Crystal, Case, Functional, Remark, Result
H_i close to the Si(110)–SiO2 boundary, "bonded to 1 O (charge +1) or 1 Si (charge -1), 0.0 Å into Si from interface 2", HSE06, one site in one model; a charge may be bound only by the small cell, "total spin magnetisation in charge state 0 1 Bohr magnetons; nearest-neighbour distance of the H atom (H–Si), q = 0 1.496 angstrom; atomic charge of H in the intrinsic atomic orbital basis, charge state 0 -0.14 e; maximum on-site spin moment from Hirshfeld partitioning, on Si, charge state 0 0.41 Bohr magnetons"
substitutional silicon on the carbon site in the vicinity of the polar-face 4H-SiC/SiO2 interface, "3.0 Å from interface 2 toward the 4H-SiC bulk, C face (000-1) of 4H-SiC in contact with SiO2, Si-coordinated site, CN = 4", HSE06, one site in one model, "total spin magnetisation in charge state 0 0.00 Bohr magnetons; shortest bond distance from the Si atom, to a neighboring Si, charge state 0 2.172 angstrom; atomic charge of Si in the intrinsic atomic orbital basis, charge state 0 -0.28 e"
an O vacancy with added N near the interface of amorphous SiO2 on amorphous InGaZnO4, 1.2 Å into the amorphous InGaZnO4 from interface 2, HSE06, one site in one model, "total spin magnetisation in charge state 0 1 Bohr magnetons; nearest-neighbour distance of the N atom (N–In), q = 0 2.137 angstrom; atomic charge of N in the intrinsic atomic orbital basis, charge state 0 -0.65 e; maximum on-site spin moment from Hirshfeld partitioning, on N, charge state 0 0.85 Bohr magnetons"